Calculated properties

Be2Hg2MgTe5 [R3m] (at 2 GPa) was studied in GGA-PBEsol, where its volume per atom equals 28.0 Å^3/atom.
Br6C6 [P21/c] was studied in SCAN+rVV10, where its calculated minimum direct band gap equals 2.593 eV.
Within GGA-PBEsol, Ga2BNP2 [Cm] is found to have an enthalpy of formation of -0.35 eV/atom.
Within GGA-PBEsol, Nb2O7V2 [C2/m] (cell parameters taken from V2Ti2O7) is found to have an electronic DOS in a window of about ±0.4 eV centered on the Fermi energy of 0.497 states/eV per atom, a spin polarization P close to the Fermi level of 50.07 % and a maximum atom-resolved spin moment of 1.833 μB.
Ag2MnO6Se [R3] (↑↑ spin arrangement) was studied in HSE06 hybrid DFT, where its magnetic moment per atom equals 0.30 μ_B/atom.
Sb6SnTe10 [R-3m] was studied in HSEsol, where its calculated minimum direct band gap equals 0.391 eV.
CsCl-type CoSi ((001) biaxial strain, ε_∥ = -4.5%, ε_⊥ = 0) was studied in r2SCAN meta-GGA, where its mean nearest-neighbour distance equals 2.321 Å, its shortest bond length from Co to its first coordination sphere equals 2.321 Å and its maximum first-shell bond length around cobalt equals 2.321 Å.
Al4C2SSe [I-4] was studied in r2SCAN meta-GGA, where its Debye temperature (elastic) equals 624.5 K.
CdRhCl6 [R-3] was studied in r2SCAN meta-GGA, where its reflectivity at 589 nm equals 20.34 %, its RI at 589 nm equals 2.617, its imaginary refractive index (589 nm) equals 0.239, its RI at 193 nm equals 1.129 and its imaginary refractive index (193 nm) equals 0.612.
Within r2SCAN meta-GGA, Ru2Si4Ti3V [Amm2] (under uniaxial strain of +3% in the [010] direction) is found to have a unit cell dimension a of 3.783 Å, a b lattice parameter of 9.001 Å, a unit-cell parameter c of 8.533 Å, a ρ_calc of 5.818 g/cc, a mean nearest-neighbour distance of 2.450 Å and a shortest bond length from V to its first coordination sphere of 2.493 Å.
InNi2Ti [P4/mmm] was studied in GGA-PBEsol, where its volume per atom equals 14.1 Å^3/atom.
Within DFT-LDA, a two-dimensional (2D) nanosheet of HfO2 is found to have an electron effective mass of 1.48 m_0.
Within HISS, Ca2S3Y [P-3m1] is found to have a volume per atom of 22.1 Å^3/atom.
CuGaSTe [Cc] was studied in PET-MAD-S 1.6 (machine-learned potential), where its volume per atom equals 22.7 Å^3/atom.
CoIrRu4 [P3m1] (under uniaxial strain of -2.4% in the [11-20] direction) was studied in r2SCAN meta-GGA, where its calculated energy gap equals 0.00 eV.
Within r²SCAN+D3(BJ), HfZrTi2Te8 [P2/m] (-0.75% uniaxial strain along [100]) is found to have an electronic DOS in a window of about ±0.4 eV centered on the Fermi energy of 0.378 states/eV per atom, an energy relative to the unstrained structure of 0.425 meV atom⁻¹ and an axial stress under uniaxial loading (tensile positive) of -0.619 GPa.
Within r2SCAN meta-GGA, In5GaAs3Sb3 [Pmm2] (+1.5% biaxial strain in the (100) plane) is found to have a maximum first-shell bond length around arsenic of 2.703 Å and a relative change in the (100) interplanar spacing of -0.937 %.
Within HSE06+D3(BJ), TiWS2Se2 [P-3m1] (-0.5% biaxial strain in the (0001) plane) is found to have a volume per atom of 18.3 Å^3/atom.
C4H12F4O2Te2Pb2 [P-1] (at 4.5 GPa) was studied in r²SCAN+rVV10+SOC, where its reciprocal of the direction-averaged inverse hole effective mass equals 1.652 m_0.
Within HSE06 hybrid DFT, Bi3SbTe6 [R-3m] (R-3m order with 17% unlike pairs) (remark: doubtful: it includes the strain energy of another functional's geometry) is found to have an energy relative to the R3m ordering of -0.177 meV atom⁻¹.
Ag2Cu4Ir [Imm2] was studied in PET-OMAD-S (machine-learned potential), where its volume per atom equals 13.3 Å^3/atom.
Within MACE-MPA-0 (machine-learned potential), MoTa2W5 [Pm] is found to have an enthalpy of formation of -0.08 eV/atom.
Within GGA-PBEsol, GePt3SiTi [P-6m2] is found to have a magnetic moment per atom of 0.08 μ_B/atom.
Within LC-ωPBE, NaCrS2 [P-3m1] is found to have a maximum atom-resolved spin moment of 3.002 μB. Measurements on NaCrS2 (R-3m) find an ordered moment of 2.48 μB (for Cr, powder neutron diffraction).